Simulation summary

compound	space group	case	functional	result
orthorhombic ordered Hf0.25Zr0.75O2	C222	neutral vacancy on the O sublattice (VO) (site 3 of 3), 36 atoms per supercell, pure elements as reference	DFT (PBEsol)	formation enthalpy 6.47 eV
orthorhombic Po2 Rb2 Zn1	Ibam	neutral vacancy on the Po sublattice (VPo), 30 atoms per supercell, pure elements as reference	DFT (r2SCAN)	formation enthalpy 2.59 eV
β-TiCu3	-	(100)-oriented surface, 4.3 Å thick film	r2SCAN+D3(BJ)	surface energy per unit area 2.23 J m-2
monoclinic Cu1 Ga3 In1	P21/m	(010)-oriented surface, 7.8 Å thick film	r2SCAN+SOC	electronic density of states near the Fermi level (within about 0.2 eV) 0.359 states/eV per atom
rhombohedral Ba1 O8 Pb1 Sr1 V2	R3m	-	WC	m_e* 0.93 mₑ
tetragonal Ag2 Au1 In1	I4/mmm	-	DFT (r2SCAN)	lattice parameter a 4.111 angstrom; c-axis length 8.687 angstrom
orthorhombic Nb2 Sn3	Cmce	-	DFT (r2SCAN)	mean atomic volume 21.4 A^3/atom
CsKMg2Sb2	P4mm	-	mBJ	hole effective mass (harmonic mean over directions) 0.612 mₑ
monoclinic Pt1 Si1 Y2	P21/m	(001)-oriented surface, 21.9 Å thick film	DFT (PBEsol)	electronic density of states near the Fermi level (within about 0.2 eV) 0.474 states/eV per atom
Cs2BaCd2O4	C2/m	-	SCAN+rVV10	computed lowest direct bandgap 1.883 eV
AlSiP3	Pnma	(001) surface, 9.1 Å film	hybrid DFT (HSE06)	computed band-gap energy 0.83 eV
rhombohedral Ca1 O3 Sn1	R-3	Ru at the Sn position (RuSn), substituted fraction x = 1/8	mBEEF	total magnetization of the cell 2 Bohr magnetons; highest spin moment of any atom 1.567 Bohr magnetons